Computed values

When gallium aluminum nitride (Ga₃AlN₄) (P3m1) (-0.8% uniaxial deformation along [0001]) is calculated with PBEsol+D3, the volume is 11 Å³ per atom.
When the Fe-Mn-Sn compound FeMn₂Sn (Fm-3m) is calculated with DFT-LDA, the calculated band gap is 0.0 eV.
We ran DFT (PBEsol) on Cd₂TeS (P-4m2) and found that its calculated smallest direct gap is 0.335 eV.
When zinc hafnium phosphide (ZnHfP₂) (R3m) (under an applied pressure of 2 GPa) is calculated with HSE06@PBE, the calculated smallest direct gap is 2.392 eV.